Simulation summary

With r2SCAN, we obtain for wurtzite-structure GaN containing 8.33 at.% calcium and 8.33 at.% titanium relative to total cations ((0001) film at -2% biaxial strain, one quasi-random Ga40Ca4Ti4N48 cell, single domain) (remark: not checked against measurements) a piezoelectric stress coefficient e<sub>33</sub> of 0.81 C/m2, a piezoelectric stress coefficient e<sub>31</sub> of -0.46 C/m2, a piezoelectric stress coefficient e<sub>15</sub> of -0.40 C/m2 and an e31,f of -0.73 C/m2.
Calculations on an In atom (bonded to 5 O at 2.10 to 2.27 Å) in a-InGaZnO<sub>4</sub> cooled at a rate of 3 × 10¹² K/s (defect-free, quenched sample 5) with LAK on r2SCAN geometries (remark: such values missed their lab check, which had only other elements; a learned potential made the glass; the sign means little, as η is near 1) yield an indium-115 quadrupolar coupling C_Q of 127 MHz.
With optB88-vdW//rev-vdW-DF2, we obtain for Si-terminated IrSi(011) slab (axes b < a < c) carrying adsorbed Ir(CH<sub>2</sub>CHCH<sub>2</sub>)(CO)<sub>3</sub> (remark: the same calculation in rev-vdW-DF2 missed its lab check on binding energies) a G<sub>ads</sub> (harmonic), 10 Pa, 200 °C of -1.17 eV, a G<sub>ads</sub> (harmonic), 10 Pa, 300 °C of -0.83 eV and a G<sub>ads</sub> (harmonic), 10 Pa, 400 °C of -0.50 eV.
With HSE06-D3(BJ)//r2SCAN+rVV10, we obtain for the reaction GeCl2(g) → GeCl2* (addition to dangling bonds; the Ge atom bridges the two sites) at the two atoms of the upper terrace's last dimer (bare Si and bare Si) on otherwise H-saturated Si(001)(2×1) containing rebonded SB steps (4.73 nm² cell) (remark: not checked against measurements) a reaction energy from separated reactants to product of -1.95 eV.
Calculations on a surface O atom (bonded to Si; accepting an H bond from N, accepting an H bond from O; 0.2 Å below the adsorbate-free surface's top heavy atom) beside reacted NMe3 (turned into C3H10N (with H from the slab, with no bond to the surface)) on SiO<sub>2</sub> (amorphous, 4.1 surface OH per nm²) (coverage 0.69 per nm²) with PBEsol ΔSCF on r2SCAN+rVV10 geometries (remark: its lab check passed, but had no case like this; one small patch, and a learned potential made the glass; the surface is metastable, as it has a lower form; other products may be lower) yield a BE(O 1s) relative to E<sub>vac</sub> of the surface prior to adsorption (single-line experimental calibration) of 536.12 eV and an O 1s binding energy shift relative to the substrate peak of -2.04 eV.
Calculations on scission of SiClF<sub>2</sub>* into SiClF* and F* on Si-terminated MnP-type RhSi(011) (cell axes ordered b < a < c) with r2SCAN+rVV10//rev-vdW-DF2 (remark: not checked against measurements) yield a reaction energy with each species adsorbed separately of -0.33 eV.
With scalar-relativistic PBE0, we obtain for an isolated pair of neutral O and Cr atoms (lowest electronic state found, head-on collision, by centre-of-mass energy) (remark: not checked against measurements) a minimum approach distance at an energy of 1 eV of 1.242 Å, a minimum approach distance at an energy of 3 eV of 1.197 Å, a minimum approach distance at an energy of 10 eV of 1.087 Å, a minimum approach distance at an energy of 30 eV of 0.926 Å, a minimum approach distance at an energy of 100 eV of 0.724 Å and a minimum approach distance at an energy of 300 eV of 0.553 Å.
With RPBE//rev-vdW-DF2, we obtain for the reaction Al(CH3CH(CH3)O)(N(CH3)2)2* → Al(N(CH3)2)2* + CH3CH(CH3)O* on Al-terminated Al3Ti(110) an E<sub>TS</sub> − E<sub>IS</sub>, with the adsorbed reactant as initial state of 0.59 eV and an apparent activation barrier, referenced to the gas-phase reactant of -0.50 eV.
Calculations on an O atom (bonded to 5 Zn; 3.59 Å from the defect) at interstitial H (charge +1; as a hydroxyl; nearest metals Zn at 2.4 Å, Zn at 2.6 Å, Zn at 2.6 Å, Zn at 2.6 Å and Zn at 2.7 Å) in indium zinc oxide (amorphous, 1 In per 2 Zn) with LAK on r2SCAN geometries (remark: such values missed their lab check; a learned potential made the glass; the structure isn't a minimum in HSE06) yield a nuclear quadrupole coupling constant C_Q of ¹⁷O of 1.75 MHz.
Calculations on SiHF* → SiF* + H* on Ir(111) with harmonic transition-state theory on RPBE//rev-vdW-DF2 (remark: the saddle is mainly another motion than the bond's breaking) yield a log10(k<sub>f</sub>/s⁻¹) at 200 °C of 11.9, a log10(k<sub>f</sub>/s⁻¹) at 300 °C of 11.9, a log10(k<sub>f</sub>/s⁻¹) at 400 °C of 12.0 and a log10 of the backward rate constant in site⁻¹ s⁻¹ at 300 °C and unit coverages of 5.1.
Calculations on InP (space group F-43m) doped with 7.3×10²⁰ cm⁻³ Cd occupying 3.7% of the In sublattice (periodic array of neutral dopants, at the undoped r2SCAN+rVV10 lattice, no spin-orbit coupling) with LAK on r2SCAN geometries (remark: not checked against measurements) yield an energy difference between the valence band edge and the Fermi level (E<sub>v</sub> − E<sub>F</sub>) of 0.180 eV and a depth of the Fermi level below the CBM of 1.735 eV.
Calculations on aqueous-phase oxidation by the HO<sub>2</sub>⁻ anion of the Ge–H bond in SiGe modeled as a Ge(SiH<sub>3</sub>)<sub>3</sub>–H cluster (3 further explicit waters, etchant at 1 mol/L, one-step oxidation) with LC-ωPBE-D3(BJ)/SMD//B3LYP-D4 (remark: this method missed its lab check) yield a G<sub>rel</sub> of the reactant complex (RC) at 25 °C, with the infinitely separated reactants set to zero of 27.3 kJ mol⁻¹, a transition-state free energy relative to infinitely separated reactants at 25 °C (Ge–O and H–O bonds form as Ge–H and O–O bonds break) of 150.6 kJ mol⁻¹ and a relative free energy of the product complex (PC) at 25 °C, with the sum of the isolated reactants set to zero of -328.7 kJ mol⁻¹.